With RPBE, we obtain for the RuO2(110)-supported Au_6 cluster (bare support) (adsorbed without reacting with the surface) (remark: the same calculation in r2SCAN+rVV10 missed its lab check; the slab's magnetism may be an artefact) an energy of the heaped or upright form relative to the flat-lying form of -0.78 eV.